## an O vacancy with added H near the interface of amorphous HfO2 on amorphous In2O3, 0.6 Å into the amorphous In2O3 from interface 1
HISS results
remark: one site in one model; shallow levels aren't counted; the passivant doesn't stay bonded at the defect; includes a wider rearrangement of the stack
Fermi-level-independent charge state in the band gap of amorphous In2O3: 3 e